At the ωB97M-V/SMD//B3LYP-D4 level, HF/H3PO4-mediated aqueous cleavage of the B-O bond, borosilicate glass cluster model BF2-OSi(OH)3 (3 further explicit waters, etchant at 1 mol/L, its parts already together, associative path) (remark: this method missed its lab check; no saddle was found, so a constrained structure stands in for it) shows an electronic energy of TS3 (B-O bond cleavage) relative to the separated reactants of -21.9 kJ/mol.